crystal, theory, remark, activation barrier with respect to the separately adsorbed reactants [eV]
BCl* + H* -> HCl* + B* step on the Mo(110) slab, r2SCAN+rVV10//rev-vdW-DF2, "the same calculation in rev-vdW-DF2 missed its lab check; probably too high; only an estimate, as no saddle converged", 2.09